Computed values

At the hybrid DFT (HSE06) level, rhombohedral Al4AgCu3O8 in R-3m shows a calculated band-gap energy of 3.27 eV.
According to DFT-PBEsol, cubic CuAu3 in Pm-3m has an electronic DOS in a window of about ±0.4 eV centered on the Fermi energy of 0.297 states/eV per atom.
At the r2SCAN+SOC level, monoclinic TiZr4HfN6 in Pm shows an electronic DOS in a window of about ±0.4 eV centered on the Fermi energy of 0.342 states/eV per atom.
At the DFT (r2SCAN) level, a neutral Co vacancy (site 2 of 3) in Co5PdNi6 in Cmmm (36-atom cell) shows an average outward breathing displacement of the defect's nearest neighbours of -0.014 Å and a max. displacement of host atoms of 0.048 Å.
At the DFT (r2SCAN) level, bismuth at the sulfur position (next to 2 Cu and 2 Ge) in orthorhombic Cu2GeS3 in Imm2 (sublattice concentration 1/15) shows an electronic DOS in a window of about ±0.4 eV centered on the Fermi energy of 0.189 states/eV per atom.
According to r2SCAN+D3(BJ), a sheet of HfZrTi2S8 in C2/m (1 layer) has a hole effective mass (harmonic mean over directions) of 0.218 m₀.
According to DFT-PBEsol, the (100) surface of V5Ir in Cmmm (8.5 Å film) has a calculated band-gap energy of 0.00 eV.
According to MACE-MPA-0 (machine-learned potential), orthorhombic Ni6MgAs2P2 in Amm2 has an average volume per atom of 12.7 Å^3/atom.